crystal; case; functional; remark; nuclear quadrupole coupling constant C_Q of ¹⁷O [MHz]
InGaZnO4 with an amorphous structure; "O atom (bonded to 1 In, 1 Ga and 2 Zn; 3.21 Å from the defect) at interstitial H (charge +1; as a hydroxyl; nearest metals Ga at 2.4 Å, Zn at 2.5 Å, Zn at 2.7 Å, Zn at 2.8 Å and Ga at 3.0 Å)"; HSE06 on r2SCAN geometries; "such values missed their lab check; a learned potential made the glass"; -3.33